Computed values

Compound; Space group; Method; Remark; Result
tetragonal LaYZn₂As₂O₂; P4mm; r2SCAN meta-GGA; signs depend on the cell's orientation; "piezoelectric coefficient d15 -58.0 pC/N; piezoelectric coefficient d31 -2.0 pC/N; piezoelectric coefficient d33 1.7 pC/N"
19H-SiC; P3m1; r2SCAN meta-GGA; signs depend on the cell's orientation; "piezoelectric coefficient d15 0.1 pC/N; piezoelectric coefficient d22 0.0 pC/N; piezoelectric coefficient d31 0.0 pC/N; piezoelectric coefficient d33 0.2 pC/N"
trigonal ordered Mg₀.₅Cd₀.₅S; P3m1; r2SCAN meta-GGA; signs depend on the cell's orientation; "piezoelectric coefficient d15 11.5 pC/N; piezoelectric coefficient d22 -1.3 pC/N; piezoelectric coefficient d31 4.9 pC/N; piezoelectric coefficient d33 -9.7 pC/N"
half-Heusler NbIrSn; -; r2SCAN meta-GGA; signs depend on the cell's orientation; piezoelectric coefficient d14 -12.1 pC/N
triclinic Zr₁₅VO₃₂; P1; r2SCAN+U and HSE06; signs depend on the cell's orientation; "piezoelectric coefficient d11 -0.4 pC/N; piezoelectric coefficient d12 0.0 pC/N; piezoelectric coefficient d13 -0.3 pC/N; piezoelectric coefficient d14 -1.5 pC/N; piezoelectric coefficient d15 1.8 pC/N; piezoelectric coefficient d16 -2.1 pC/N"
Mg2AlSbO6; R3; r2SCAN meta-GGA; signs depend on the cell's orientation; "piezoelectric coefficient d11 -0.2 pC/N; piezoelectric coefficient d14 0.4 pC/N; piezoelectric coefficient d15 2.4 pC/N; piezoelectric coefficient d22 0.6 pC/N; piezoelectric coefficient d31 -0.8 pC/N; piezoelectric coefficient d33 2.5 pC/N"
NiCoP2O7; C2; r2SCAN+U and HSE06; signs depend on the cell's orientation; "piezoelectric coefficient d14 1.0 pC/N; piezoelectric coefficient d16 16.3 pC/N; piezoelectric coefficient d21 -0.3 pC/N; piezoelectric coefficient d22 0.5 pC/N; piezoelectric coefficient d23 -0.5 pC/N; piezoelectric coefficient d25 -0.6 pC/N"
orthorhombic Zn₃Ti₂O₇; Cmc2₁; r2SCAN meta-GGA; signs depend on the cell's orientation; "piezoelectric coefficient d15 8.2 pC/N; piezoelectric coefficient d24 65.5 pC/N; piezoelectric coefficient d31 -14.3 pC/N; piezoelectric coefficient d32 12.0 pC/N; piezoelectric coefficient d33 22.9 pC/N"